Computed values

DFT-PBEsol predicts that CdGaAlSSe3 in P1 (+2% biaxial strain in the (001) plane) has an average volume per atom of 25 Å³/atom.
hybrid DFT (HSE06) gives ordered Cd0.75Mg0.25S0.25Se0.75 in #6 an average volume per atom of 27 Å³/atom.
DFT-PBEsol gives ordered W0.5Mo0.5Ge0.75Si1.25 in #99 an average volume per atom of 14 Å³/atom.
DFT (r2SCAN) predicts that SrLaO4 in Cm (+2.25% biaxial strain in the (100) plane) has an average volume per atom of 16 Å³/atom.